| formula | space group | case | measured | theory | remark | static εr |
|---|---|---|---|---|---|---|
| Rb2SiP2 | Ibam, No. 72 | - | - | PBEsol | - | 9.8 |
| tetragonal CsN3 | I4/mcm, No. 140 | - | - | PBEsol | - | 6.3 |
| ordered Na0.5Cs0.5SrCl3 | R3, No. 146 | - | - | PBEsol | - | 7.1 |
| ordered Cs1.5Rb0.5AuP | Pm, No. 6 | - | - | PBEsol | doubtful | 15.2 |
| ordered Sc0.25In0.25Al0.5N | C2/m, No. 12 | - | - | PBEsol | - | 31.4 |
| B3PAsSb | P3m1, No. 156 | - | - | N12 | - | 10.6 |
| Na2CdSTe | P3m1, No. 156 | - | - | PBEsol | - | 11.9 |
| CsAuZnSe2 | Cmme | +3.38% shear strain between [001] and [100] | - | PBEsol | - | 11.0 |
| Rb2LiIrCl6 | I4/m | - | - | r2SCAN | doubtful | 12.5 |
| Sc2S3 | C2/m, No. 12 | - | - | r2SCAN | - | 18.5 |
| Zn4TaPN6 | Cm, No. 8 | - | - | PBEsol | - | 12.0 |
| ordered Ba0.5Sr0.5Al2O4 | P-31m, No. 162 | - | - | PBEsol | - | 12.4 |
| BaCdS2O8 | R-3, No. 148 | lattice fixed to that of BaMgS2O8 | - | r2SCAN | - | 7.4 |
| K2YO6Br | Fm-3m, No. 225 | - | - | r2SCAN | - | 15.9 |
| RaSrBr4 | R-3m, No. 166 | +1% (0001) biaxial strain | - | r2SCAN | - | 8.5 |
| Cs2RbTlPd2S4 | Cm, No. 8 | under +1.12% shear between [001] and [010] | - | PBEsol | doubtful | 15.0 |
| Ga4AlBN6 | R3 | - | - | r2SCAN | - | 9.9 |
| hexagonal La2O3 | P-3m1, No. 164 | - | static permittivity = 30 (approximate) | PBEsol | - | 26.6 |
| Sr3TaN3 | Cmcm, No. 63 | lattice fixed to that of Ca3TaN3 | - | r2SCAN | - | 13.3 |
| β-Y2Si2O7 | - | +0.75% (100) biaxial strain | - | r2SCAN | - | 8.7 |
| Na3ClBr2 | P-3m1, No. 164 | under an applied pressure of 0.5 GPa | - | r2SCAN | - | 5.7 |
| LiRhS2 | P-3m1, No. 164 | - | - | PBEsol | doubtful | 18.8 |
| AlBiO3 | C2/m, No. 12 | - | AlBiO3 (rhombohedral, R3c): static permittivity = 94.2 (ceramic, 298 K) | r2SCAN | - | 20.2 |
| LiTaRuGe | F-43m, No. 216 | - | - | PBEsol | - | 36.8 |
| CsScS2O8 | P-3m1, No. 164 | - | - | r2SCAN+D3(BJ)-ATM | - | 6.7 |
| AgCd2AlTe4 | I-42m, No. 121 | under an applied pressure of 1.5 GPa | - | PBEsol | doubtful | 11.2 |
| MgPbSe2 | P-3m1, No. 164 | - | - | PBEsol | doubtful | 39.1 |
| Cs2SnCl4I2 | I4/mmm, No. 139 | - | - | PBEsol+D3(BJ)-ATM | doubtful | 7.6 |
| LaCO3F | P-62m | - | - | r2SCAN | - | 13.0 |
| TiGeO4 | I-4m2 | -3.6% biaxial strain in the (110) plane | - | SG4 | - | 17.4 |
| Mg4TaPN6 | Cm, No. 8 | - | - | r2SCAN | - | 9.1 |
| Sr2HgO2Br2 | C2/m, No. 12 | - | - | r2SCAN | - | 10.4 |